First-principles data

As2GaIn3N2 (Pmm2, #25) / HSE / density of states within about 0.2 eV of the Fermi level: 0.085 states/eV per atom
NbRu2Zn (Fm-3m) / WC / density of states within about 0.2 eV of the Fermi level: 0.890 states/eV per atom / mean Fermi velocity: 3.505 10⁵ m/s
Pd3Sb4 (C2/m, #12), at p = 7.5 GPa / HSE / density of states within about 0.2 eV of the Fermi level: 0.334 states/eV per atom
F6PbRh (R-3m, #166) / r²SCAN / density of states within about 0.2 eV of the Fermi level: 0.693 states/eV per atom / spin polarisation near the Fermi level: -99.30 % / largest spin moment on one atom: 0.657 μB
PuRh3 (Pm-3m, #221), +3.6% biaxial strain in (111), no Poisson relaxation / r²SCAN / density of states within about 0.2 eV of the Fermi level: 2.723 states/eV per atom / mean Fermi velocity: 1.482 10⁵ m/s / energy relative to the unstrained cell: 53.95 meV/atom / mean in-plane stress, positive in tension: 13.78 GPa
BaPt4Y (F-43m, #216) / GGA-PBEsol / density of states within about 0.2 eV of the Fermi level: 0.691 states/eV per atom / shear modulus (Hill average): 59.94 GPa / Young's modulus (Hill average): 159.8 GPa / elastic constant C11: 221.1 GPa / elastic constant C12: 127.8 GPa / elastic constant C44: 70.93 GPa
AgBa2O6W (C2/m, #12) / r²SCAN / density of states within about 0.2 eV of the Fermi level: 0.228 states/eV per atom
Ag5Cu3 (Amm2, #38) / BEEF-vdW / density of states within about 0.2 eV of the Fermi level: 0.266 states/eV per atom
CrN4Ru3 (R-3m, #166), keeping the Ti3CrN4 lattice / GGA-PBEsol (remark: doubtful) / density of states within about 0.2 eV of the Fermi level: 0.870 states/eV per atom / largest spin moment on one atom: 2.071 μB
A15 Ta / r²SCAN / density of states within about 0.2 eV of the Fermi level: 0.753 states/eV per atom
In2B3N4As (Imm2), +1.5% biaxial strain in the (001) plane / rev-vdW-DF2 (remark: doubtful: the k-mesh, or the interpolation on it, may be too coarse) / density of states within about 0.2 eV of the Fermi level: 0.234 states/eV per atom
NaCl-type SbSc / optB86b-vdW / density of states within about 0.2 eV of the Fermi level: 0.180 states/eV per atom / mean Fermi velocity: 6.756 10⁵ m/s